Calculated properties

According to DFT (r2SCAN), VAsP (space group C2/m) has an average Bader charge of V of 1.17 e, an average Bader charge of As of -0.67 e and an average Bader charge of P of -0.51 e.
According to hybrid DFT (HSE06), Ni4Ge3Te (space group Pmm2) has a theoretical bandgap of 0.0 eV.
At the DFT (r2SCAN) level, Li2BaPH (space group Cmcm) shows an electron effective mass of 0.48 m_0.
At the DFT (r2SCAN) level, ZrNi2 (space group Cmcm, No. 63) shows a 11 component of the elastic stiffness tensor in Voigt notation of 238 GPa, a 12 component of the elastic stiffness tensor in Voigt notation of 154 GPa, a 13 component of the elastic stiffness tensor in Voigt notation of 135 GPa, a 22 component of the elastic stiffness tensor in Voigt notation of 237 GPa, a 23 component of the elastic stiffness tensor in Voigt notation of 124 GPa and a 33 component of the elastic stiffness tensor in Voigt notation of 277 GPa.